{"compound": "BaPbHf2O6", "space_group": "P4/mmm", "system": "-2.4% biaxial strain in the (001) plane, other dimensions held", "method": "PBE", "electron effective mass [electron masses]": 0.64}
{"compound": "InBAl2Sb4", "space_group": "Pmm2", "method": "PET-OMAD-S (machine-learned potential)", "bulk modulus [GPa]": 55}
{"compound": "Sn6C5Ge", "space_group": "P3m1", "method": "r²SCAN+rVV10", "formation energy [eV per atom]": 0.7}
{"compound": "NbPO5", "space_group": "P4/nmm", "system": "started as P4/n", "method": "LDA", "theoretical band gap [eV]": 3.2}
{"compound": "Y2HfZrO7", "space_group": "Cm", "system": "lattice parameters set to Y2HfGeO7 values", "method": "PBE", "electron effective mass [electron masses]": 0.51}
{"compound": "ReCoGe2", "space_group": "P21", "method": "PBEsol", "mean distance from the Ge site to its first shell of neighbours [Å]": 2.418}
{"compound": "rock-salt RbI", "space_group": "Fm-3m", "method": "PBE0@PBE", "theoretical band gap [eV]": 5.5, "experimental value": "band gap = 6.0 eV (rocksalt, 80 K, direct, Γ15(3/2)-Γ1 interband threshold, optical absorption)"}
{"compound": "Pb2YNbO6", "space_group": "Fm-3m", "method": "PBEsol", "electron effective mass [electron masses]": 0.27}
{"compound": "MgZn2O3", "space_group": "Cm", "system": "Cm site ordering, fraction of unlike pairs = 50%", "method": "SevenNet-l3i5+D3(BJ) (machine-learned potential)", "energy relative to the Cm order with 44% unlike pairs [meV/atom]": -0.419}
{"compound": "GaAlNP", "space_group": "Cm", "system": "ε_biax = -1% in the (010) plane", "method": "PET-MAD-S 1.6 (machine-learned potential)", "volume [Å³ per atom]": 15}
{"compound": "Ni2OS", "space_group": "P3m1", "method": "PBE", "remark": "doubtful: it includes the strain energy of another functional's geometry", "formation energy [eV per atom]": -0.4}
{"compound": "Sn5Ge5Si2", "space_group": "Cm", "method": "GFN1-xTB (tight binding)", "lowest optical phonon at the zone centre (negative if imaginary) [cm⁻¹]": 10.78}